DFT results

Within r2SCAN+rVV10, a substrate-free Hf0.5Zr0.5O2 film 8 cation layers thick, cut parallel to the (110) plane of the monoclinic P21/c crystal (layered Hf/Zr ordering, 3 adsorbed HF per face, 38 Å² surface cell) (remark: not checked against measurements; sensitive to the arrangement of H) is found to have a mean bond length of F bound to 1 cation (at the face with the lower vacuum level) of 1.98 Å, a mean Bader charge of F bound to 1 cation (at the face with the lower vacuum level) of -0.74 e, a mean bond length of F bound to 2 cations (at the face with the lower vacuum level) of 2.16 Å, a mean Bader charge of F bound to 2 cations (at the face with the lower vacuum level) of -0.78 e, a mean bond length of O bound to 3 cations (at the face with the lower vacuum level) of 2.08 Å and a mean Bader charge of O bound to 3 cations (at the face with the lower vacuum level) of -1.30 e.